DFT results

## orthorhombic Ag3Tm2KSe5 (Cmcm)
r2SCAN+rVV10 results
density: 6.73 g/cm³